We ran harmonic transition-state theory on RPBE//rev-vdW-DF2 on NiCl2(a) + BH2(a) → NiCl(a) + BH2Cl(a) on a Ni(111) surface (remark: only an estimate, as no saddle converged) and found that its log10 of the forward rate constant in s⁻¹ (200 °C, per site at unit coverages) is 7.3, its log10 of the forward rate constant in s⁻¹ (300 °C, per site at unit coverages) is 8.1, its log10 of the forward rate constant in s⁻¹ (400 °C, per site at unit coverages) is 8.7 and its log10 of the backward rate constant in s⁻¹ (300 °C, per site at unit coverages) is 12.1.